Computed values

* orthorhombic Er2Ru3Ge5 (Ibam, No. 72): r2SCAN ΔHf -0.67 eV/atom
* CaHfTeO6 (P312): r2SCAN ΔHf -2.54 eV/atom
* trigonal Na3Sr9Rh2 (P-3m1, No. 164): r2SCAN ΔHf -0.12 eV/atom
* Fe2Co2NiAl (P-3m1): r2SCAN ΔHf -0.30 eV/atom
* tetragonal BeGa2S4 (I-42m, No. 121): PBEsol ΔHf -0.82 eV/atom
* orthorhombic Ba3PdAs2 (Pnma, No. 62): r2SCAN+rVV10 ΔHf -1.19 eV/atom
* triclinic HfSn15H64 (P1, No. 1): rev-vdW-DF2 ΔHf 0.26 eV/atom
* orthorhombic Nb3C (Pmmn, No. 59): r2SCAN ΔHf -0.36 eV/atom
* orthorhombic V5B6 (Cmmm, No. 65), spin-unpolarized: r2SCAN ΔHf -0.89 eV/atom
* hexagonal SmRh2Zn3 (P6/mmm, No. 191): r2SCAN+rVV10 ΔHf -0.57 eV/atom
* Ba2CaTi3O9 (P4/mmm): r2SCAN+rVV10 ΔHf -3.48 eV/atom
* monoclinic Ga35CrN36 (Cm, No. 8): r2SCAN ΔHf -0.64 eV/atom
* trirutile ZnSb2O6: r2SCAN+rVV10 ΔHf -1.67 eV/atom
* Sr3MgSn3 (C2/m): r2SCAN ΔHf -0.71 eV/atom
* monoclinic MoGa15Si8Te8 (C2, No. 5): r2SCAN+rVV10 ΔHf -0.09 eV/atom
* orthorhombic ordered InSb0.75P0.25 (Pmm2, No. 25): HSE06+D3 ΔHf -0.14 eV/atom